DFT results

crystal & symmetry & system & theory & remark & result \\
\hline
MoCoSi & Pnma & (100) surface, 12.1 Å film & PET-OMat-S (machine-learned potential) & - & surface energy γ 3.13 J m⁻² \\
TiSiN2O & P1 & - & DFT-LDA & - & a-axis lattice constant 4.991 Å; cell length b 5.557 Å; unit-cell edge length c 5.630 Å \\
Ta2AsP & - & (010)-cut slab, ~8 Å slab cut parallel to {100} of the tetragonal parent structure, with Bi occupying the outermost As sites & r2SCAN+SOC & - & density of electronic states g(E) within roughly 0.2 eV on either side of the Fermi level 0.389 states/eV per atom \\
ZrGeO4 & I41/a & neutral Zr vacancy, 24-atom cell & DFT-LDA & doubtful & calculated widest DOS gap near the Fermi level EF 3.165 eV \\
strontium hydride (SrH2) & Fm-3m & (1 1 1) slab, slab thickness = 16.9 Å & r2SCAN+D4 & - & electron affinity (EA) 2.61 eV \\
Pd4Te7S & R3 & - & DFT (PBE) & - & E_form -0.26 eV per atom \\
LiBeAs (0 0 1) & P4/nmm & slab thickness = 18.2 Å & DFT (PBEsol) & doubtful: it includes the strain energy of another functional's geometry & surface energy γ 0.36 J m⁻² \\
wolframite-type MgWO4 & P2/c & (010) surface, 17.3 Å film & DFT (PBEsol) & - & electron affinity (EA) 3.68 eV \\